r2SCAN+rVV10 gives Ba3HfS5 (space group I4/mcm) a conduction-band effective mass parallel to the ab plane of 1.9 m_e and a c-axis electron effective mass of 0.91 m_e.

DFT (r2SCAN) predicts that K2Dy4Cu4Se9 (space group C2/m) has a me*[010] of 0.27 m_e and an electron effective mass along the a axis of 1.0 m_e.

r2SCAN+rVV10 predicts that K2AuAt (space group P21/m) has a me*[010] of 0.28 m_e, an effective mass mn* for electrons 2° away from the a axis of 0.62 m_e and an effective electron mass at 2° to the ab-plane normal of 4.6 m_e.

DFT (r2SCAN) predicts that CsH3As4O12 (space group P1) has an effective mass mn* for electrons 14° away from the a axis of 0.48 m_e, an electron mass 13° off the [011̄] direction of 0.61 m_e and an electron mass 15° off the [111] direction of 0.76 m_e.

r2SCAN+U gives MnGeO₄ (space group I4₁md, #109) a conduction-band effective mass parallel to the ab plane of 0.72 m_e and a c-axis electron effective mass of 11 m_e.

r2SCAN+rVV10 predicts that PbHS (space group P2₁/c, #14) has a c-axis electron effective mass of 0.18 m_e, a me*[010] of 0.21 m_e and a me* (⊥ bc) of 8.3 m_e.

r2SCAN+U+rVV10 predicts that C₁₂H₁₈Co₃N₄O₁₈ (space group P1̄, #2) has an electron mass 9° off the [111] direction of 4.2 m_e and an electron mass 9° off the [11̄1̄] direction of 9.8 m_e.

r2SCAN+rVV10 predicts that USb₂S₆ (space group C2/m, #12) has a me*[010] of 1.2 m_e and an electron effective mass in a direction tilted 3 degrees from the c axis of 9.7 m_e.

r2SCAN+U predicts that NaMnVO4 (space group Pnma) has an electron effective mass along the a axis of 4.9 m_e and a me*[010] of 35 m_e.

r2SCAN+U+rVV10 predicts that C2H7K2NO13V2 (space group P-1) has an effective mass of electrons in the [11̄0] direction of 24 m_e.

DFT (r2SCAN) predicts that M-type GdTaO₄ has an electron effective mass in a direction tilted 21 degrees from the c axis of 1.4 m_e, an electron effective mass at 21° from the normal to the bc plane of 2.5 m_e and a me*[010] of 2.8 m_e.

r2SCAN+rVV10 gives CsBiIn2Cl6 (space group R3) a conduction-band effective mass parallel to the ab plane of 2.0 m_e and a c-axis electron effective mass of 1.3 m_e.